According to DFT-r2SCAN, Ti4Mn3Fe in I4/mmm (+1.6% uniaxial strain along [001]) has a V/N of 13.0 Å³ per atom.

According to HSE06+D3, CAuClSe in Cmcm has a calculated electronic band gap of 2.98 eV.

According to PET-OMat-S (machine-learned potential), B1 Ge1 Ni4 in P4/mmm (remark: without LO-TO splitting) has a highest optical phonon frequency at Γ of 498 cm-1.

At the DD-PBE0 level, C2 N4 Si1 in Pn-3m (+3.6% biaxial strain in the (111) plane) (remark: doubtful: the step to a band edge, which was taken from another method's bands, may not hold here) shows a calculated min. direct gap of 7.338 eV.

According to MS1, In3 Mn1 Ru2 in P4/mmm (on the lattice of MnCo2In3) has a density of states within about 0.2 eV of the Fermi energy of 0.690 states/eV per atom, a spin polarization ratio near the Fermi energy of -6.06 % and a maximum atom-resolved spin moment of 3.208 μ_B.

At the DFT-HSE06 level, CsNa2P in R3m shows a crystal density of 2.497 g/cm3, an average nearest-neighbor distance of 3.041 Å, an a of 4.986 Å, a length of lattice vector c of 19.45 Å and a mean distance between the phosphorus site and the 6 closest atoms of 2.923 Å.

At the TM level, lanthanum bismuthide in P4/mmm (at 3 GPa) shows a density of states within about 0.2 eV of the Fermi energy of 0.486 states/eV per atom.

According to GAM, Ni5 Zr1 in C2/m has a V/N of 12.6 Å³ per atom.